DFT results

A configurationally random alloy of V₀.₅Rh₀.₅O₂ in No. 51 was studied in r²SCAN+U, where its ΔE_mix equals 11.0 meV atom⁻¹, its interaction parameter Ω equals 0.132 eV per shared site, its net spin magnetization equals 0.23 μB per atom, its mass per unit volume equals 5.95 g/cm^3 and its excess volume over the linear Vegard interpolation between end members equals 0.1 %. Within r²SCAN, a configurationally random alloy of BN₀.₉₂₃As₀.₀₇₇ in No. 216 is found to have a ΔE_mix of 247.2 meV atom⁻¹, an interaction parameter Ω of 6.962 eV per shared site, a mass per unit volume of 3.82 g/cm^3 and an excess volume over the linear Vegard interpolation between end members of 1.1 %. Within r²SCAN+rVV10, a configurationally random alloy of BN₀.₆₂₅P₀.₃₇₅ in No. 194 (remark: The cell didn't keep the structure that is given, since its atoms moved up to 1.5 Å from their sites, the atoms of one kind of site moved 0.48 Å together and it was strained by 20%, so its values are those of a distorted form) is found to have a ΔE_mix of 242.4 meV atom⁻¹, an interaction parameter Ω of 2.069 eV per shared site, a mass per unit volume of 1.92 g/cm^3 and an excess volume over the linear Vegard interpolation between end members of 22.6 %. A configurationally random alloy of Sn₀.₄₈₅Ti₀.₅₁₅Se₂ in No. 164 was studied in r²SCAN+rVV10, where its ΔE_mix equals 50.0 meV atom⁻¹, its interaction parameter Ω equals 0.601 eV per shared site, its mass per unit volume equals 5.43 g/cm^3 and its excess volume over the linear Vegard interpolation between end members equals 1.7 %.